Calculated properties

formula; system; theory; largest displacement in the slab (as the SiCl comes clear) [Å]
H-capped Si(111) (one H per first-layer Si) functionalized with 5.2 Cl per nm² by displacement of H; recoil ejection of SiCl from the surface, recoil: 8.998 eV to whole SiCl, direction: outward normal, Si-Si bonds to surface: 3, depth of group's Si below highest atom: 2.07 Å, cell: 1.15 nm², temperature: 0 K, one trajectory; r2SCAN molecular dynamics; 0.26